Calculated properties

r2SCAN predicts that Nb2NiAl3(0001) [P63/mmc, No. 194] (outermost layer Nb, subsurface Ni and, on the other side, outermost layer 3 Al, subsurface Nb) has a mean surface energy of 2.56 J/m² and a mean tensile surface stress averaged over directions of 2.1 N/m. r2SCAN predicts that the (101) surface of Ba3Sc2O7 [I4/mmm] (ending in Ba over O, Ba and O and, on the other side, ending in O over Ba and O) has a mean surface energy of 0.86 J/m² and a mean tensile surface stress averaged over directions of 0.6 N/m. r2SCAN predicts that TaMnP(100) [Pnma, No. 62] (outermost layer a half-occupied layer of Ta, subsurface Ta and, on the other side, outermost layer a half-occupied layer of Ta, subsurface Mn) has a mean surface energy of 2.48 J/m² and a mean tensile surface stress averaged over directions of 0.6 N/m. r2SCAN gives MgGa2(10-10) [P63/mmc, No. 194] (outermost layer Mg, subsurface Ga and, on the other side, outermost layer Ga, subsurface Ga) a mean surface energy of 0.92 J/m² and a mean tensile surface stress averaged over directions of 0.7 N/m. r2SCAN gives the (001) surface of Sr2AuGa7 [P4mm] (ending in half a plane of Sr over Ga, 2 Ga and Au and, on the other side, ending in half a plane of Sr over Ga) a mean surface energy of 1.03 J/m² and a mean tensile surface stress averaged over directions of 0.4 N/m. r2SCAN predicts that the (001) surface of CaGa4 [C2/m] (ending in Ca over Ga and, on the other side, ending in Ga over 2 Ga) has a mean surface energy of 0.95 J/m² and a mean tensile surface stress averaged over directions of -0.3 N/m. r2SCAN predicts that the (001) surface of Nd10Au3As8O10 [I4/m] (ending in 4 Nd over 10 O and, on the other side, ending in Nd over Au3As8) has a mean surface energy of 1.25 J/m² and a mean tensile surface stress averaged over directions of 0.6 N/m. r2SCAN gives Tb2Cu2In(110) [P4/mbm, No. 127] (outermost layer Tb, subsurface 2 In and, on the other side, outermost layer Cu, subsurface Tb2Cu2) a mean surface energy of 1.34 J/m² and a mean tensile surface stress averaged over directions of 1.0 N/m.